ordered Hg0.4Mg0.6S0.4Te0.6 (No. 44)
functional: PET-MAD-S 1.6 (machine-learned potential)
remark: without LO-TO splitting
highest Γ-point phonon frequency: 324 cm^-1

PtAg5 (No. 187)
functional: r2SCAN
enthalpy of formation: -0.02 eV atom⁻¹